Relaxed structures from a DFT study of Ru(Me-amd)2(CO)2 adsorbed on Ru(10-15) precovered with 5.9 CH3 per nm²

They can include metastable forms and reference structures, such as a clean host or a free molecule. Learned potentials proposed many of the starting structures, and made any amorphous part.

A slab (C10H30Ru100), relaxed in rev-vdW-DF2 with the first 50 atoms held:
140
Lattice="14.2115 0 0 -6.4626 11.9131 0 0 0 22.5" pbc="T T F"
Ru 7.378 0.919 6
Ru 6.086 3.301 6
Ru 4.793 5.684 6
Ru 3.501 8.067 6
Ru 2.208 10.449 6
Ru 0.273 0.148 6.134
Ru -1.02 2.53 6.134
Ru -2.312 4.913 6.134
Ru -3.605 7.296 6.134
Ru -4.897 9.678 6.134
Ru 4.793 1.058 6.804
Ru 3.501 3.441 6.804
Ru 2.208 5.824 6.804
Ru 0.916 8.206 6.804
Ru -0.377 10.589 6.804
Ru 11.899 0.287 6.937
Ru 10.607 2.67 6.937
Ru 9.314 5.053 6.937
Ru 8.022 7.435 6.937
Ru 6.729 9.818 6.937
Ru 2.208 1.198 7.607
Ru 0.916 3.581 7.607
Ru -0.377 5.963 7.607
Ru -1.669 8.346 7.607
Ru -2.962 10.729 7.607
Ru 9.314 0.427 7.741
Ru 8.022 2.81 7.741
Ru 6.729 5.192 7.741
Ru 5.437 7.575 7.741
Ru 4.144 9.957 7.741
Ru -0.377 1.338 8.411
Ru -1.669 3.72 8.411
Ru -2.962 6.103 8.411
Ru -4.254 8.485 8.411
Ru -5.547 10.868 8.411
Ru 6.729 0.567 8.544
Ru 5.437 2.949 8.544
Ru 4.144 5.332 8.544
Ru 2.852 7.714 8.544
Ru 1.559 10.097 8.544
Ru 11.25 1.477 9.214
Ru 9.957 3.86 9.214
Ru 8.665 6.242 9.214
Ru 7.372 8.625 9.214
Ru 6.08 11.008 9.214
Ru 4.144 0.706 9.348
Ru 2.852 3.089 9.348
Ru 1.559 5.471 9.348
Ru 0.267 7.854 9.348
Ru -1.026 10.237 9.348
Ru 8.675 1.614 10.005
Ru 7.374 4.008 10.01
Ru 6.08 6.377 10.001
Ru 4.794 8.77 10.018
Ru 3.495 11.15 10.006
Ru 1.564 0.859 10.123
Ru 0.271 3.227 10.123
Ru -1.01 5.608 10.115
Ru -2.312 8.011 10.12
Ru -3.59 10.373 10.131
Ru 6.072 1.744 10.787
Ru 4.777 4.147 10.789
Ru 3.509 6.521 10.779
Ru 2.19 8.907 10.798
Ru 0.927 11.287 10.776
Ru 13.176 0.967 10.93
Ru 11.886 3.372 10.935
Ru 10.587 5.761 10.941
Ru 9.296 8.131 10.917
Ru 8.002 10.506 10.944
Ru 3.476 1.892 11.634
Ru 2.19 4.254 11.632
Ru 0.904 6.669 11.612
Ru -0.384 9.022 11.641
Ru -1.7 11.425 11.641
Ru 10.604 1.114 11.72
Ru 9.292 3.5 11.701
Ru 8.003 5.89 11.704
Ru 6.708 8.257 11.7
Ru 5.393 10.631 11.735
Ru -1.689 6.798 12.338
Ru -4.25 11.53 12.311
Ru 0.824 2.003 12.376
Ru -0.45 4.389 12.368
Ru -3.045 9.14 12.355
Ru 7.971 1.256 12.488
Ru 6.705 3.607 12.483
Ru 5.383 6.011 12.515
Ru 4.086 8.409 12.463
Ru 2.825 10.776 12.461
Ru 12.499 2.175 13.132
Ru 11.269 4.622 13.109
Ru 10.002 6.936 13.123
Ru 8.684 9.354 13.111
Ru 2.837 6.164 13.229
Ru 0.26 10.918 13.223
Ru 7.487 11.672 13.158
Ru 5.484 1.434 13.27
Ru 4.107 3.829 13.284
Ru 1.616 8.603 13.39
H 1.292 2.078 14.308
C -1.146 5.495 14.274
C 7.364 2.36 14.383
H -0.111 5.058 14.376
H -1.003 6.602 14.404
C 0.976 0.988 14.477
H 8.41 1.959 14.491
H 7.461 3.472 14.527
C 5.794 6.376 14.596
H 6.886 6.447 14.7
H 1.901 0.474 14.79
C 9.84 5.672 14.828
H 7.73 9.123 14.837
C 7.392 10.224 14.814
H 10.191 4.592 14.889
H 5.354 7.329 14.932
C 4.225 2.528 14.978
H 8.76 5.593 15.025
H 6.305 10.115 14.956
H 4.423 1.417 15.079
C 11.798 1.888 15.078
H 2.812 6.289 15.139
C 2.259 7.313 15.062
C 1.102 9.93 15.061
H 0.637 11 15.093
H 6.8 1.969 15.246
H 3.154 2.608 15.236
H -1.707 5.142 15.156
H 5.415 5.568 15.244
H 11.817 0.81 15.311
H 0.285 1.061 15.332
H 10.782 2.272 15.25
H 10.35 6.206 15.648
H 1.315 7.113 15.596
H 2.054 10.112 15.581
H 12.508 2.423 15.737
H 4.836 3.045 15.735
H 2.909 7.952 15.677
H 0.425 9.342 15.703
H 7.867 10.672 15.697

A slab (C10H30Ru100), relaxed in rev-vdW-DF2 with the first 50 atoms held:
140
Lattice="14.2115 0 0 -6.4626 11.9131 0 0 0 22.5" pbc="T T F"
Ru 7.378 0.919 6
Ru 6.086 3.301 6
Ru 4.793 5.684 6
Ru 3.501 8.067 6
Ru 2.208 10.449 6
Ru 0.273 0.148 6.134
Ru -1.02 2.53 6.134
Ru -2.312 4.913 6.134
Ru -3.605 7.296 6.134
Ru -4.897 9.678 6.134
Ru 4.793 1.058 6.804
Ru 3.501 3.441 6.804
Ru 2.208 5.824 6.804
Ru 0.916 8.206 6.804
Ru -0.377 10.589 6.804
Ru 11.899 0.287 6.937
Ru 10.607 2.67 6.937
Ru 9.314 5.053 6.937
Ru 8.022 7.435 6.937
Ru 6.729 9.818 6.937
Ru 2.208 1.198 7.607
Ru 0.916 3.581 7.607
Ru -0.377 5.963 7.607
Ru -1.669 8.346 7.607
Ru -2.962 10.729 7.607
Ru 9.314 0.427 7.741
Ru 8.022 2.81 7.741
Ru 6.729 5.192 7.741
Ru 5.437 7.575 7.741
Ru 4.144 9.957 7.741
Ru -0.377 1.338 8.411
Ru -1.669 3.72 8.411
Ru -2.962 6.103 8.411
Ru -4.254 8.485 8.411
Ru -5.547 10.868 8.411
Ru 6.729 0.567 8.544
Ru 5.437 2.949 8.544
Ru 4.144 5.332 8.544
Ru 2.852 7.714 8.544
Ru 1.559 10.097 8.544
Ru 11.25 1.477 9.214
Ru 9.957 3.86 9.214
Ru 8.665 6.242 9.214
Ru 7.372 8.625 9.214
Ru 6.08 11.008 9.214
Ru 4.144 0.706 9.348
Ru 2.852 3.089 9.348
Ru 1.559 5.471 9.348
Ru 0.267 7.854 9.348
Ru -1.026 10.237 9.348
Ru 8.67 1.626 10.017
Ru 7.369 4.003 10.007
Ru 6.092 6.391 10.008
Ru 4.795 8.764 10.012
Ru 3.498 11.15 10.005
Ru 1.565 0.849 10.126
Ru 0.288 3.224 10.122
Ru -1.022 5.624 10.121
Ru -2.308 7.988 10.118
Ru -3.594 10.376 10.121
Ru 6.066 1.75 10.784
Ru 4.786 4.134 10.793
Ru 3.491 6.526 10.798
Ru 2.19 8.904 10.778
Ru 0.918 11.296 10.779
Ru 13.163 1.001 10.925
Ru 11.877 3.355 10.941
Ru 10.586 5.748 10.918
Ru 9.307 8.125 10.946
Ru 8.005 10.517 10.929
Ru 3.467 1.874 11.615
Ru 0.875 6.652 11.63
Ru -0.403 9.023 11.644
Ru -1.677 11.45 11.619
Ru 10.566 1.117 11.722
Ru 9.281 3.504 11.719
Ru 2.198 4.262 11.652
Ru 8.009 5.875 11.718
Ru 6.698 8.257 11.729
Ru 5.429 10.655 11.696
Ru -0.415 4.451 12.299
Ru -4.286 11.537 12.336
Ru 0.842 1.978 12.373
Ru -1.755 6.759 12.352
Ru -3.015 9.151 12.376
Ru 7.99 1.257 12.454
Ru 6.716 3.579 12.46
Ru 5.401 6.01 12.484
Ru 4.097 8.434 12.485
Ru 2.813 10.768 12.491
Ru 11.341 4.527 13.117
Ru 10.001 6.924 13.139
Ru 8.684 9.36 13.104
Ru 7.386 11.63 13.111
Ru 12.6 2.231 13.154
Ru 0.258 10.96 13.231
Ru 4.199 3.856 13.269
Ru 2.834 6.123 13.3
Ru 1.593 8.596 13.263
Ru 5.468 1.415 13.368
H 1.176 2.309 14.326
C -3.722 10.209 14.281
C 3.399 9.602 14.389
H -2.679 9.79 14.385
H -3.602 11.313 14.432
C 0.068 2.498 14.538
H 5.709 6.203 14.469
H 4.388 9.077 14.522
H 3.626 10.694 14.522
C 4.791 5.531 14.623
C 11.177 3.246 14.812
C 1.493 6.911 14.846
H 0.656 7.683 14.827
H 11.503 2.151 14.861
C 4.195 2.257 14.939
H 3.366 3.045 14.894
H 0.048 3.527 14.935
H 0.911 5.977 14.934
H 7.578 9.379 14.946
C 7.264 10.463 14.876
H 10.087 3.173 14.958
C 6.322 0.316 15.06
H 3.6 1.34 15.092
H 4.031 6.217 15.087
C 9.266 6.542 15.056
H -4.284 9.823 15.149
H 6.187 10.441 15.11
H 0.61 11.339 15.085
H 9.116 5.465 15.225
H 8.316 7.068 15.238
H 2.765 9.313 15.247
H -0.165 1.783 15.345
H 5.114 4.846 15.425
H 6.927 1.095 15.552
H 11.67 3.749 15.66
H 10.042 6.923 15.744
H 7.819 11 15.666
H -0.959 11.91 15.723
H 4.782 2.479 15.843
H 2.078 7.089 15.762

A slab (C10H30Ru100), relaxed in rev-vdW-DF2 with the first 50 atoms held:
140
Lattice="14.2115 0 0 -6.4626 11.9131 0 0 0 22.5" pbc="T T F"
Ru 7.378 0.919 6
Ru 6.086 3.301 6
Ru 4.793 5.684 6
Ru 3.501 8.067 6
Ru 2.208 10.449 6
Ru 0.273 0.148 6.134
Ru -1.02 2.53 6.134
Ru -2.312 4.913 6.134
Ru -3.605 7.296 6.134
Ru -4.897 9.678 6.134
Ru 4.793 1.058 6.804
Ru 3.501 3.441 6.804
Ru 2.208 5.824 6.804
Ru 0.916 8.206 6.804
Ru -0.377 10.589 6.804
Ru 11.899 0.287 6.937
Ru 10.607 2.67 6.937
Ru 9.314 5.053 6.937
Ru 8.022 7.435 6.937
Ru 6.729 9.818 6.937
Ru 2.208 1.198 7.607
Ru 0.916 3.581 7.607
Ru -0.377 5.963 7.607
Ru -1.669 8.346 7.607
Ru -2.962 10.729 7.607
Ru 9.314 0.427 7.741
Ru 8.022 2.81 7.741
Ru 6.729 5.192 7.741
Ru 5.437 7.575 7.741
Ru 4.144 9.957 7.741
Ru -0.377 1.338 8.411
Ru -1.669 3.72 8.411
Ru -2.962 6.103 8.411
Ru -4.254 8.485 8.411
Ru -5.547 10.868 8.411
Ru 6.729 0.567 8.544
Ru 5.437 2.949 8.544
Ru 4.144 5.332 8.544
Ru 2.852 7.714 8.544
Ru 1.559 10.097 8.544
Ru 11.25 1.477 9.214
Ru 9.957 3.86 9.214
Ru 8.665 6.242 9.214
Ru 7.372 8.625 9.214
Ru 6.08 11.008 9.214
Ru 4.144 0.706 9.348
Ru 2.852 3.089 9.348
Ru 1.559 5.471 9.348
Ru 0.267 7.854 9.348
Ru -1.026 10.237 9.348
Ru 8.672 1.625 10.019
Ru 7.373 4.001 10.013
Ru 6.082 6.374 10.012
Ru 4.788 8.773 10.011
Ru 3.496 11.139 10.002
Ru 1.576 0.856 10.127
Ru 0.281 3.219 10.115
Ru -1.02 5.623 10.12
Ru -2.312 7.984 10.111
Ru -3.597 10.377 10.114
Ru 6.07 1.756 10.797
Ru 4.8 4.131 10.767
Ru 3.506 6.51 10.792
Ru 2.197 8.913 10.79
Ru 0.929 11.284 10.782
Ru 13.164 0.997 10.928
Ru 11.877 3.358 10.945
Ru 10.584 5.751 10.92
Ru 8.01 10.52 10.934
Ru 9.308 8.126 10.951
Ru 3.499 1.883 11.644
Ru 2.186 4.267 11.623
Ru 0.886 6.666 11.632
Ru -0.402 9.025 11.632
Ru -1.677 11.434 11.612
Ru 10.575 1.109 11.709
Ru 9.284 3.501 11.72
Ru 8.01 5.876 11.719
Ru 6.715 8.261 11.692
Ru 5.424 10.659 11.706
Ru -0.407 4.451 12.302
Ru -4.271 11.553 12.333
Ru 0.847 1.982 12.375
Ru -1.745 6.76 12.35
Ru -3.009 9.149 12.37
Ru 7.963 1.266 12.466
Ru 6.7 3.636 12.462
Ru 5.366 6.063 12.515
Ru 4.117 8.359 12.487
Ru 2.791 10.786 12.522
Ru 11.338 4.526 13.118
Ru 10.016 6.928 13.144
Ru 8.708 9.376 13.11
Ru 7.395 11.633 13.115
Ru 12.61 2.236 13.152
Ru 4.15 3.793 13.23
Ru 2.801 6.153 13.243
Ru 0.253 10.936 13.232
Ru 1.537 8.564 13.281
Ru 5.492 1.461 13.389
H 1.191 2.348 14.321
C 5.355 7.305 14.307
C -3.704 10.227 14.277
H 4.947 8.371 14.357
H -2.662 9.8 14.359
H -3.568 11.335 14.408
C 0.082 2.558 14.52
H 6.421 7.427 14.549
C 3.186 11.268 14.583
H 4.274 11.186 14.722
H 9.351 0.39 14.827
C 11.192 3.239 14.812
H 11.501 2.14 14.863
H 0.077 3.598 14.886
H 7.678 9.38 14.948
C 7.308 10.449 14.87
H 10.102 3.187 14.968
H 8.588 5.683 15.046
C 2.001 7.426 15.04
C 6.123 0.166 15.064
C 5.009 2.809 15.057
H 4.572 3.892 15.088
C 9.337 6.49 15.072
H 4.842 6.769 15.12
H 6.235 10.365 15.11
H 0.186 11.043 15.145
H 2.482 6.404 15.22
H -4.239 9.862 15.17
H -0.166 1.869 15.345
H 2.672 10.582 15.274
H 0.986 7.316 15.46
H 8.891 7.386 15.536
H 5.973 2.974 15.561
H 2.608 8.115 15.649
H -1.291 11.899 15.593
H 6.782 0.793 15.681
H 4.333 2.241 15.716
H 11.697 3.737 15.657
H 10.208 6.171 15.668
H 7.84 11.009 15.659

A slab (C10H30Ru100), relaxed in rev-vdW-DF2 with the first 50 atoms held:
140
Lattice="14.2115 0 0 -6.4626 11.9131 0 0 0 22.5" pbc="T T F"
Ru 7.378 0.919 6
Ru 6.086 3.301 6
Ru 4.793 5.684 6
Ru 3.501 8.067 6
Ru 2.208 10.449 6
Ru 0.273 0.148 6.134
Ru -1.02 2.53 6.134
Ru -2.312 4.913 6.134
Ru -3.605 7.296 6.134
Ru -4.897 9.678 6.134
Ru 4.793 1.058 6.804
Ru 3.501 3.441 6.804
Ru 2.208 5.824 6.804
Ru 0.916 8.206 6.804
Ru -0.377 10.589 6.804
Ru 11.899 0.287 6.937
Ru 10.607 2.67 6.937
Ru 9.314 5.053 6.937
Ru 8.022 7.435 6.937
Ru 6.729 9.818 6.937
Ru 2.208 1.198 7.607
Ru 0.916 3.581 7.607
Ru -0.377 5.963 7.607
Ru -1.669 8.346 7.607
Ru -2.962 10.729 7.607
Ru 9.314 0.427 7.741
Ru 8.022 2.81 7.741
Ru 6.729 5.192 7.741
Ru 5.437 7.575 7.741
Ru 4.144 9.957 7.741
Ru -0.377 1.338 8.411
Ru -1.669 3.72 8.411
Ru -2.962 6.103 8.411
Ru -4.254 8.485 8.411
Ru -5.547 10.868 8.411
Ru 6.729 0.567 8.544
Ru 5.437 2.949 8.544
Ru 4.144 5.332 8.544
Ru 2.852 7.714 8.544
Ru 1.559 10.097 8.544
Ru 11.25 1.477 9.214
Ru 9.957 3.86 9.214
Ru 8.665 6.242 9.214
Ru 7.372 8.625 9.214
Ru 6.08 11.008 9.214
Ru 4.144 0.706 9.348
Ru 2.852 3.089 9.348
Ru 1.559 5.471 9.348
Ru 0.267 7.854 9.348
Ru -1.026 10.237 9.348
Ru 8.678 1.629 10.013
Ru 7.369 4.002 9.996
Ru 6.092 6.393 10.007
Ru 4.795 8.762 10.008
Ru 3.495 11.153 9.999
Ru 1.567 0.849 10.129
Ru 0.288 3.224 10.121
Ru -1.022 5.624 10.121
Ru -2.31 7.99 10.118
Ru -3.596 10.376 10.123
Ru 6.071 1.761 10.801
Ru 4.785 4.136 10.801
Ru 3.491 6.525 10.797
Ru 2.188 8.905 10.783
Ru 0.92 11.287 10.784
Ru 13.16 1.001 10.927
Ru 11.88 3.356 10.942
Ru 10.585 5.746 10.917
Ru 9.307 8.127 10.943
Ru 8.003 10.517 10.929
Ru 3.461 1.879 11.617
Ru 0.877 6.652 11.628
Ru -0.407 9.014 11.646
Ru -1.688 11.431 11.628
Ru 10.577 1.118 11.713
Ru 9.287 3.511 11.71
Ru 2.198 4.263 11.651
Ru 8.01 5.874 11.721
Ru 6.695 8.256 11.727
Ru 5.428 10.654 11.692
Ru -0.414 4.454 12.301
Ru -4.293 11.538 12.34
Ru 0.844 1.976 12.373
Ru 6.731 3.647 12.442
Ru -1.759 6.757 12.352
Ru -3.017 9.148 12.377
Ru 7.962 1.252 12.495
Ru 5.404 6.005 12.489
Ru 4.096 8.437 12.482
Ru 2.839 10.745 12.479
Ru 11.339 4.525 13.118
Ru 9.997 6.924 13.139
Ru 8.683 9.358 13.104
Ru 7.387 11.632 13.112
Ru 12.6 2.233 13.156
Ru 0.259 10.966 13.215
Ru 5.484 1.397 13.288
Ru 4.179 3.856 13.278
Ru 2.84 6.119 13.3
Ru 1.594 8.59 13.268
H 1.176 2.313 14.324
C -3.731 10.205 14.284
C 3.423 9.614 14.391
H -2.684 9.793 14.383
H -3.616 11.31 14.436
C 0.069 2.505 14.538
H 5.715 6.202 14.484
H 4.402 9.081 14.544
H 3.655 10.701 14.539
C 7.261 0.767 14.625
H 8.294 1.231 14.596
C 4.783 5.553 14.634
C 11.197 3.255 14.825
C 1.497 6.9 14.844
H 0.665 7.68 14.819
H 11.516 2.157 14.873
C 4.287 2.308 14.935
H 0.051 3.535 14.932
H 0.905 5.973 14.937
H 7.575 9.376 14.94
C 7.261 10.46 14.874
H 3.313 2.865 14.994
H 10.108 3.195 14.988
H 0.976 11.638 15.048
H 3.963 1.25 15.053
H 4.042 6.252 15.102
C 9.282 6.57 15.07
H 6.183 10.436 15.108
H 8.303 7.048 15.235
H 2.758 9.318 15.223
H -4.285 9.816 15.155
H -0.163 1.792 15.347
H 9.194 5.493 15.275
H 6.719 1.32 15.409
H 5.087 4.851 15.426
H 11.703 3.756 15.666
H 10.033 7.017 15.748
H 7.815 10.995 15.666
H 4.903 2.604 15.797
H 2.078 7.079 15.763

A slab (C20H48N4O2Ru101), relaxed in rev-vdW-DF2 with the first 50 atoms held:
175
Lattice="14.2115 0 0 -6.4626 11.9131 0 0 0 30" pbc="T T F"
Ru 7.378 0.919 6
Ru 6.086 3.301 6
Ru 4.793 5.684 6
Ru 3.501 8.067 6
Ru 2.208 10.449 6
Ru 0.273 0.148 6.134
Ru -1.02 2.53 6.134
Ru -2.312 4.913 6.134
Ru -3.605 7.296 6.134
Ru -4.897 9.678 6.134
Ru 4.793 1.058 6.803
Ru 3.501 3.441 6.803
Ru 2.208 5.824 6.803
Ru 0.916 8.206 6.803
Ru -0.377 10.589 6.803
Ru 11.899 0.287 6.937
Ru 10.607 2.67 6.937
Ru 9.314 5.053 6.937
Ru 8.022 7.435 6.937
Ru 6.729 9.818 6.937
Ru 2.208 1.198 7.607
Ru 0.916 3.581 7.607
Ru -0.377 5.963 7.607
Ru -1.669 8.346 7.607
Ru -2.962 10.729 7.607
Ru 9.314 0.427 7.741
Ru 8.022 2.81 7.741
Ru 6.729 5.192 7.741
Ru 5.437 7.575 7.741
Ru 4.144 9.957 7.741
Ru -0.377 1.338 8.411
Ru -1.669 3.72 8.411
Ru -2.962 6.103 8.411
Ru -4.254 8.485 8.411
Ru -5.547 10.868 8.411
Ru 6.729 0.567 8.544
Ru 5.437 2.949 8.544
Ru 4.144 5.332 8.544
Ru 2.852 7.714 8.544
Ru 1.559 10.097 8.544
Ru 11.25 1.477 9.214
Ru 9.957 3.86 9.214
Ru 8.665 6.242 9.214
Ru 7.372 8.625 9.214
Ru 6.08 11.008 9.214
Ru 4.144 0.706 9.348
Ru 2.852 3.089 9.348
Ru 1.559 5.471 9.348
Ru 0.267 7.854 9.348
Ru -1.026 10.237 9.348
Ru 8.668 1.621 10.023
Ru 7.375 3.99 9.979
Ru 6.068 6.381 9.998
Ru 4.798 8.765 10.004
Ru 3.505 11.156 10.019
Ru 1.589 0.853 10.111
Ru 0.279 3.246 10.119
Ru -1.022 5.633 10.124
Ru -2.326 7.987 10.105
Ru -3.599 10.36 10.126
Ru 6.097 1.759 10.77
Ru 4.784 4.139 10.791
Ru 3.487 6.505 10.774
Ru 2.18 8.893 10.785
Ru 0.91 11.301 10.782
Ru 11.878 3.354 10.943
Ru 10.588 5.764 10.934
Ru 9.306 8.112 10.914
Ru 7.994 10.524 10.948
Ru 13.16 0.965 10.972
Ru 3.496 1.92 11.616
Ru 2.198 4.274 11.63
Ru 0.905 6.668 11.628
Ru -0.423 9.027 11.623
Ru -1.698 11.401 11.61
Ru 10.582 1.126 11.714
Ru 9.285 3.499 11.74
Ru 7.969 5.892 11.688
Ru 6.732 8.271 11.708
Ru 5.383 10.636 11.781
Ru 0.925 2.03 12.276
Ru -0.453 4.415 12.322
Ru -4.287 11.556 12.309
Ru 5.394 6.048 12.436
Ru -1.693 6.776 12.392
Ru 4.12 8.415 12.44
Ru -3.085 9.149 12.418
Ru 7.971 1.232 12.543
Ru 6.722 3.645 12.514
Ru 2.809 10.732 12.466
Ru 8.623 9.368 13.133
Ru 5.432 1.351 13.209
Ru 12.665 2.255 13.152
Ru 11.149 4.544 13.163
Ru 9.831 6.843 13.206
Ru 0.251 10.896 13.221
Ru 7.504 11.849 13.216
Ru 4.181 3.82 13.304
Ru 2.863 6.198 13.313
Ru 1.605 8.533 13.367
C 4.553 10.075 13.832
H 5.504 10.667 13.899
H 2.65 0.219 14.156
H 0.105 4.537 14.165
C 1.587 0.597 14.319
H 10.312 1.226 14.329
C -0.358 3.53 14.447
C 6.54 4.046 14.438
C -1.001 6.818 14.423
H 4.777 9.12 14.372
H 3.781 10.623 14.425
H 1.744 1.681 14.474
H 0.099 6.783 14.474
C -2.957 9.7 14.492
H -2.153 10.45 14.558
N 8.313 1.625 14.7
Ru 8.474 3.933 14.677
H 6.825 6.918 14.742
H 2.788 3.494 14.811
N 8.713 6.015 14.773
C 12.818 0.838 14.938
H 0.489 2.971 14.86
C 2.765 4.624 14.875
H -1.34 7.763 14.854
H 12.114 1.735 14.954
H 1.7 4.836 15.044
H -1.394 5.983 15.015
H 3.51 6.953 15.015
H -2.675 8.803 15.05
C 7.708 9.793 15.019
H -3.853 10.123 14.971
O 5.511 4.231 15.096
C 2.635 7.687 15.079
H 6.826 9.156 15.149
C 0.745 9.732 15.065
C 9.615 1.147 15.171
N 6.042 1.331 15.17
N 10.566 4.721 15.152
C 10.041 6.075 15.235
H -0.026 10.573 15.15
H 12.153 0.037 15.287
H 1.301 0.149 15.283
H -1.027 3.803 15.265
H 7.424 10.8 15.348
H 9.569 0.095 15.5
C 7.636 6.724 15.463
H 3.154 8.557 15.51
H 0.211 8.897 15.544
H 4.002 1.109 15.562
C 7.282 1.336 15.592
H 13.557 1.076 15.717
H 8.514 9.482 15.707
H 1.585 10.045 15.702
H 3.356 4.92 15.751
H 1.929 7.286 15.824
H 7.983 7.67 15.872
H 10.004 1.751 16.008
C 4.947 1.131 16.119
H 11.489 3.176 16.244
H 7.236 6.112 16.284
H -4.186 7.945 16.307
C 11.229 4.234 16.363
C 10.394 6.92 16.428
C 8.157 3.918 16.502
H -2.057 4.794 16.583
H -2.731 6.975 16.571
H 5.043 0.177 16.665
H 4.893 1.964 16.838
C 7.571 0.977 17.028
H 10.572 4.325 17.243
H 1.013 11.798 17.159
H 8.573 1.271 17.35
H 9.944 6.507 17.351
O 7.868 3.959 17.633
H 6.848 1.455 17.699

A slab (C20H48N4O2Ru101), relaxed in rev-vdW-DF2 with the first 50 atoms held:
175
Lattice="14.2115 0 0 -6.4626 11.9131 0 0 0 30" pbc="T T F"
Ru 7.378 0.919 6
Ru 6.086 3.301 6
Ru 4.793 5.684 6
Ru 3.501 8.067 6
Ru 2.208 10.449 6
Ru 0.273 0.148 6.134
Ru -1.02 2.53 6.134
Ru -2.312 4.913 6.134
Ru -3.605 7.296 6.134
Ru -4.897 9.678 6.134
Ru 4.793 1.058 6.803
Ru 3.501 3.441 6.803
Ru 2.208 5.824 6.803
Ru 0.916 8.206 6.803
Ru -0.377 10.589 6.803
Ru 11.899 0.287 6.937
Ru 10.607 2.67 6.937
Ru 9.314 5.053 6.937
Ru 8.022 7.435 6.937
Ru 6.729 9.818 6.937
Ru 2.208 1.198 7.607
Ru 0.916 3.581 7.607
Ru -0.377 5.963 7.607
Ru -1.669 8.346 7.607
Ru -2.962 10.729 7.607
Ru 9.314 0.427 7.741
Ru 8.022 2.81 7.741
Ru 6.729 5.192 7.741
Ru 5.437 7.575 7.741
Ru 4.144 9.957 7.741
Ru -0.377 1.338 8.411
Ru -1.669 3.72 8.411
Ru -2.962 6.103 8.411
Ru -4.254 8.485 8.411
Ru -5.547 10.868 8.411
Ru 6.729 0.567 8.544
Ru 5.437 2.949 8.544
Ru 4.144 5.332 8.544
Ru 2.852 7.714 8.544
Ru 1.559 10.097 8.544
Ru 11.25 1.477 9.214
Ru 9.957 3.86 9.214
Ru 8.665 6.242 9.214
Ru 7.372 8.625 9.214
Ru 6.08 11.008 9.214
Ru 4.144 0.706 9.348
Ru 2.852 3.089 9.348
Ru 1.559 5.471 9.348
Ru 0.267 7.854 9.348
Ru -1.026 10.237 9.348
Ru 8.661 1.622 10.03
Ru 7.374 3.991 9.985
Ru 6.069 6.385 9.999
Ru 4.78 8.768 10.001
Ru 3.503 11.148 10.006
Ru 1.585 0.845 10.128
Ru 0.277 3.236 10.122
Ru -1.027 5.618 10.116
Ru -2.31 7.997 10.127
Ru -3.601 10.379 10.132
Ru 6.087 1.75 10.787
Ru 4.783 4.135 10.791
Ru 3.474 6.528 10.794
Ru 2.196 8.899 10.786
Ru 0.9 11.306 10.775
Ru 13.164 0.962 10.915
Ru 11.871 3.35 10.938
Ru 10.583 5.752 10.927
Ru 9.316 8.109 10.917
Ru 8.002 10.526 10.905
Ru 3.486 1.913 11.637
Ru 2.197 4.264 11.618
Ru 0.891 6.623 11.618
Ru 10.586 1.103 11.7
Ru 9.287 3.506 11.734
Ru 7.974 5.896 11.689
Ru 6.712 8.282 11.689
Ru -0.399 9.02 11.656
Ru 5.434 10.649 11.72
Ru -1.699 11.403 11.651
Ru 0.876 1.995 12.327
Ru -0.463 4.387 12.335
Ru -3.028 9.139 12.34
Ru 5.388 6.042 12.433
Ru -1.711 6.764 12.362
Ru -4.29 11.572 12.371
Ru 6.726 3.647 12.513
Ru 4.147 8.373 12.507
Ru 2.796 10.775 12.452
Ru 7.954 1.264 12.561
Ru 12.627 2.162 13.09
Ru 8.666 9.349 13.067
Ru 11.163 4.548 13.152
Ru 9.891 6.893 13.179
Ru 5.439 1.419 13.28
Ru 4.189 3.854 13.279
Ru 1.641 8.605 13.273
Ru 0.226 10.885 13.306
Ru 7.376 11.642 13.25
Ru 2.757 6.194 13.365
C 2.779 0.118 14.346
H 3.808 0.544 14.327
H 10.325 1.507 14.301
H 1.032 2.695 14.293
C -0.008 3.138 14.253
H 0.162 4.263 14.252
H 3.086 10.945 14.347
C 6.602 4.277 14.389
C -1.16 7.045 14.374
H -0.247 7.65 14.37
C 4.955 8.494 14.491
H 5.99 8.844 14.45
H -1.914 9.767 14.637
C 2.143 10.313 14.558
N 8.33 1.785 14.701
Ru 8.511 4.102 14.683
H 2.133 0.864 14.838
H 3.079 3.474 14.81
N 8.852 6.163 14.812
H 6.956 7.011 14.842
C 12.694 0.586 14.868
H 12.067 1.532 14.868
C 2.833 4.601 14.887
H -0.964 6.105 14.912
H -1.938 7.621 14.879
C 8.02 10.446 14.946
O 5.571 4.549 15.015
H 4.919 7.527 15.018
H 8.839 9.624 14.95
C -0.985 10.258 14.965
H -3.618 11.126 14.967
H 1.382 11.056 14.958
H 1.768 4.544 15.129
N 10.692 4.825 15.128
H 4.364 9.223 15.066
H 5.503 11.705 15.098
C 9.668 1.428 15.173
C 2.006 7.167 15.171
N 6.063 1.634 15.262
H -0.43 2.942 15.251
C 10.182 6.171 15.253
H 1.389 8.095 15.27
C 7.83 6.952 15.496
H 2.462 9.754 15.452
H 7.168 10.035 15.506
H 9.733 0.408 15.577
C 7.323 1.568 15.63
H 1.349 6.415 15.624
H -0.419 9.543 15.583
H -1.256 11.131 15.57
H -5.679 11.203 15.557
H 13.383 0.738 15.714
H 8.177 7.967 15.714
H 3.399 4.973 15.751
H 2.895 7.334 15.797
H 4.064 1.849 15.868
H 10.026 2.121 15.953
H 11.72 3.261 16.071
C 11.492 4.319 16.241
C 5.048 1.712 16.322
H -1.761 4.86 16.329
H -3.888 8.066 16.278
H 7.535 6.468 16.442
C 8.229 4.115 16.512
C -3.659 7.006 16.452
H -2.593 6.932 16.691
H 5.014 0.798 16.938
H 5.242 2.58 16.974
C 7.66 1.197 17.055
H 7.488 0.113 17.183
H 10.955 4.411 17.201
H 8.695 1.41 17.327
H 9.979 6.674 17.339
O 7.986 4.181 17.654
H 7.011 1.716 17.768
